{"compound": "bare Ru(0001)", "system": "reaction Ru(EtCp)2 → C14H17Ru* + H* (by C-H scission; Ru(EtCp)2 = bis(ethylcyclopentadienyl)ruthenium) at a full inhibitor layer of (dimethylamino)trimethylsilane (bound by SiMe3(NMe2) → SiC5H14N* + ½ H2; 1.9 per nm²), 1.57 nm² cell", "method": "r2SCAN+rVV10", "remark": "the inhibitors move aside, over an unknown barrier", "Bader partial charge on the reacting Ru atom in the transition-state structure [e]": 0.11, "Bader partial charge on the reacting C atom in the transition-state structure [e]": -0.24, "Bader partial charge on the reacting H atom in the transition-state structure [e]": -0.02}